Calculated properties

Crystal; Symmetry; Case; Theory; Electronic density of states near the Fermi level (within about 0.4 eV) [states/eV per atom]
LaAl2Si2; I4/mmm; neutral Al vacancy (VAl), supercell size: 45 atoms; r2SCAN+SOC; 0.417